ordered Hf₂Sn₀.₅Si₀.₅C (P6̄m2) by HSE -> calculated energy gap 0.00 eV
RbHoSiSe4 (P21/m) by r2SCAN+rVV10 -> electron m* (∥ b) 0.43 m₀, effective mass of electrons at an angle of 2° to the crystallographic a axis 0.64 m₀, effective electron mass at 2° to the ab-plane normal 17 m₀
CrMnAs₂ (Pmma) by r²SCAN -> density of states at the Fermi level 0.36 per eV per atom
SrIr₄In₆ (I4̄2m) by r²SCAN -> Re εr at 633 nm wavelength 1.3, imaginary part of the dielectric constant at a wavelength of 633 nm 12
NbNiAuZn (P4mm) by r²SCAN -> mean atomic volume 14.6 Å³/atom
Ca₃MgPt₈ (R3m) by r²SCAN -> unscreened Drude plasma energy 4.20 eV, minimum unscreened plasma energy over polarizations 4.10 eV, Q_LSP (−ε′/ε″) at 633 nm 0.35, solar absorptivity of the opaque material 36 %, T_lum (film thickness 10 nm) 27 %, hyperbolic window width 0.00 eV
Mg₄Co₂In₅ (P2/m) by r²SCAN -> C46 2.1 GPa
hcp Ir (P6₃/mmc) by r²SCAN -> density of states at the Fermi level 1.11 per eV per atom